Simulation summary

Within G0W0@ωB97X-D3(BJ)//ωB97X-D3(BJ), gaseous WClBr2 (name: dibromochlorotungsten) (remark: not checked against measurements) is found to have a binding energy of occupied level 13 (counted from the highest, with levels of like energy grouped) of 25.1 eV.
gaseous Ru(OAc) (name: (acetato)ruthenium) was studied in G0W0@ωB97X-D3(BJ)//ωB97X-D3(BJ) (remark: not checked against measurements), where its binding energy of occupied level 13 (counted from the highest, with levels of like energy grouped) equals 15.6 eV, its binding energy of occupied level 14 (counted from the highest, with levels of like energy grouped) equals 17.5 eV, its binding energy of occupied level 15 (counted from the highest, with levels of like energy grouped) equals 23.6 eV, its binding energy of occupied level 16 (counted from the highest, with levels of like energy grouped) equals 29.3 eV and its binding energy of occupied level 17 (counted from the highest, with levels of like energy grouped) equals 32.3 eV.
gaseous TiCl4(NCMe) (name: (acetonitrile)tetrachlorotitanium) was studied in G0W0@ωB97X-D3(BJ)//ωB97X-D3(BJ) (remark: not checked against measurements), where its binding energy of occupied level 13 (counted from the highest, with levels of like energy grouped) equals 24.8 eV, its binding energy of occupied level 14 (counted from the highest, with levels of like energy grouped) equals 26.1 eV and its binding energy of occupied level 15 (counted from the highest, with levels of like energy grouped) equals 30.2 eV.
Within G0W0@ωB97X-D3(BJ)//ωB97X-D3(BJ), gaseous SnMe(OH)2 (name: dihydroxo(methyl)tin) (remark: not checked against measurements) is found to have a binding energy of occupied level 13 (counted from the highest, with levels of like energy grouped) of 22.6 eV, a binding energy of occupied level 14 (counted from the highest, with levels of like energy grouped) of 29.7 eV and a binding energy of occupied level 15 (counted from the highest, with levels of like energy grouped) of 30.1 eV.
Within G0W0@ωB97X-D3(BJ)//ωB97X-D3(BJ), gaseous Pt(CO)2(PMe3) (name: dicarbonyl(trimethylphosphine)platinum) (remark: not checked against measurements) is found to have a binding energy of occupied level 13 (counted from the highest, with levels of like energy grouped) of 15.7 eV, a binding energy of occupied level 14 (counted from the highest, with levels of like energy grouped) of 16.1 eV, a binding energy of occupied level 15 (counted from the highest, with levels of like energy grouped) of 18.3 eV, a binding energy of occupied level 16 (counted from the highest, with levels of like energy grouped) of 18.3 eV, a binding energy of occupied level 17 (counted from the highest, with levels of like energy grouped) of 18.6 eV and a binding energy of occupied level 18 (counted from the highest, with levels of like energy grouped) of 22.9 eV.
Within G0W0@ωB97X-D3(BJ)//ωB97X-D3(BJ), gaseous Nb(vinyl)F4 (name: tetrafluoro(vinyl)niobium) (remark: not checked against measurements) is found to have a binding energy of occupied level 13 (counted from the highest, with levels of like energy grouped) of 19.6 eV, a binding energy of occupied level 14 (counted from the highest, with levels of like energy grouped) of 24.9 eV, a binding energy of occupied level 15 (counted from the highest, with levels of like energy grouped) of 35.7 eV and a binding energy of occupied level 16 (counted from the highest, with levels of like energy grouped) of 36.6 eV.
Within G0W0@ωB97X-D3(BJ)//ωB97X-D3(BJ), gaseous InMe2(NMe3) (name: dimethyl(trimethylamine)indium) (remark: not checked against measurements) is found to have a binding energy of occupied level 13 (counted from the highest, with levels of like energy grouped) of 16.7 eV, a binding energy of occupied level 14 (counted from the highest, with levels of like energy grouped) of 17.0 eV, a binding energy of occupied level 15 (counted from the highest, with levels of like energy grouped) of 20.5 eV, a binding energy of occupied level 16 (counted from the highest, with levels of like energy grouped) of 20.8 eV, a binding energy of occupied level 17 (counted from the highest, with levels of like energy grouped) of 22.7 eV and a binding energy of occupied level 18 (counted from the highest, with levels of like energy grouped) of 22.9 eV.
Within G0W0@ωB97X-D3(BJ)//ωB97X-D3(BJ), gaseous S(OH)(OiPr) (name: hydroxo(isopropoxo)sulfur) is found to have a binding energy of occupied level 13 (counted from the highest, with levels of like energy grouped) of 17.9 eV and a binding energy of occupied level 14 (counted from the highest, with levels of like energy grouped) of 19.8 eV.
gaseous TaCl4(NHMe) (name: tetrachloro(methylamido)tantalum) was studied in G0W0@ωB97X-D3(BJ)//ωB97X-D3(BJ) (remark: not checked against measurements), where its binding energy of occupied level 13 (counted from the highest, with levels of like energy grouped) equals 15.6 eV, its binding energy of occupied level 14 (counted from the highest, with levels of like energy grouped) equals 15.8 eV, its binding energy of occupied level 15 (counted from the highest, with levels of like energy grouped) equals 17.2 eV, its binding energy of occupied level 16 (counted from the highest, with levels of like energy grouped) equals 22.5 eV, its binding energy of occupied level 17 (counted from the highest, with levels of like energy grouped) equals 24.6 eV and its binding energy of occupied level 18 (counted from the highest, with levels of like energy grouped) equals 25.2 eV.
Within G0W0@ωB97X-D3(BJ)//ωB97X-D3(BJ), gaseous MoF5(NHMe) (name: pentafluoro(methylamido)molybdenum) (remark: not checked against measurements) is found to have a binding energy of occupied level 13 (counted from the highest, with levels of like energy grouped) of 17.0 eV, a binding energy of occupied level 14 (counted from the highest, with levels of like energy grouped) of 17.5 eV, a binding energy of occupied level 15 (counted from the highest, with levels of like energy grouped) of 18.3 eV, a binding energy of occupied level 16 (counted from the highest, with levels of like energy grouped) of 18.6 eV, a binding energy of occupied level 17 (counted from the highest, with levels of like energy grouped) of 23.1 eV and a binding energy of occupied level 18 (counted from the highest, with levels of like energy grouped) of 28.8 eV.
Within G0W0@ωB97X-D3(BJ)//ωB97X-D3(BJ), gaseous SiF3(OEt) (name: ethoxytrifluorosilane) (remark: not checked against measurements) is found to have a binding energy of occupied level 13 (counted from the highest, with levels of like energy grouped) of 20.2 eV, a binding energy of occupied level 14 (counted from the highest, with levels of like energy grouped) of 21.5 eV, a binding energy of occupied level 15 (counted from the highest, with levels of like energy grouped) of 25.1 eV, a binding energy of occupied level 16 (counted from the highest, with levels of like energy grouped) of 32.3 eV, a binding energy of occupied level 17 (counted from the highest, with levels of like energy grouped) of 37.9 eV and a binding energy of occupied level 18 (counted from the highest, with levels of like energy grouped) of 38.7 eV.
gaseous Si(OMe)2(OEt) (name: ethoxodimethoxosilicon) was studied in G0W0@ωB97X-D3(BJ)//ωB97X-D3(BJ) (remark: not checked against measurements), where its binding energy of occupied level 13 (counted from the highest, with levels of like energy grouped) equals 16.0 eV, its binding energy of occupied level 14 (counted from the highest, with levels of like energy grouped) equals 16.7 eV, its binding energy of occupied level 15 (counted from the highest, with levels of like energy grouped) equals 16.7 eV, its binding energy of occupied level 16 (counted from the highest, with levels of like energy grouped) equals 17.9 eV, its binding energy of occupied level 17 (counted from the highest, with levels of like energy grouped) equals 20.6 eV and its binding energy of occupied level 18 (counted from the highest, with levels of like energy grouped) equals 22.6 eV.
gaseous MoMeCl2 (name: dichloro(methyl)molybdenum) was studied in G0W0@ωB97X-D3(BJ)//ωB97X-D3(BJ) (remark: not checked against measurements), where its binding energy of occupied level 13 (counted from the highest, with levels of like energy grouped) equals 22.5 eV and its binding energy of occupied level 14 (counted from the highest, with levels of like energy grouped) equals 24.5 eV.
Within G0W0@ωB97X-D3(BJ)//ωB97X-D3(BJ), gaseous FeCl(CO)3 (name: tricarbonylchloroiron) (remark: not checked against measurements; a ground state's spin is unsure) is found to have a binding energy of occupied level 13 (counted from the highest, with levels of like energy grouped) of 11.5 eV, a binding energy of occupied level 14 (counted from the highest, with levels of like energy grouped) of 15.4 eV, a binding energy of occupied level 15 (counted from the highest, with levels of like energy grouped) of 15.5 eV, a binding energy of occupied level 16 (counted from the highest, with levels of like energy grouped) of 16.5 eV, a binding energy of occupied level 17 (counted from the highest, with levels of like energy grouped) of 17.0 eV and a binding energy of occupied level 18 (counted from the highest, with levels of like energy grouped) of 17.3 eV.
Within G0W0@ωB97X-D3(BJ)//ωB97X-D3(BJ), gaseous Ni(OAc) (name: (acetato)nickel) (remark: not checked against measurements) is found to have a binding energy of occupied level 13 (counted from the highest, with levels of like energy grouped) of 14.1 eV, a binding energy of occupied level 14 (counted from the highest, with levels of like energy grouped) of 15.6 eV, a binding energy of occupied level 15 (counted from the highest, with levels of like energy grouped) of 15.8 eV, a binding energy of occupied level 16 (counted from the highest, with levels of like energy grouped) of 15.9 eV, a binding energy of occupied level 17 (counted from the highest, with levels of like energy grouped) of 17.9 eV and a binding energy of occupied level 18 (counted from the highest, with levels of like energy grouped) of 23.8 eV.
Within G0W0@ωB97X-D3(BJ)//ωB97X-D3(BJ), gaseous SeH(NiPr2) (name: (diisopropylamido)hydridoselenium) is found to have a binding energy of occupied level 13 (counted from the highest, with levels of like energy grouped) of 15.9 eV, a binding energy of occupied level 14 (counted from the highest, with levels of like energy grouped) of 16.4 eV, a binding energy of occupied level 15 (counted from the highest, with levels of like energy grouped) of 18.3 eV and a binding energy of occupied level 16 (counted from the highest, with levels of like energy grouped) of 19.4 eV.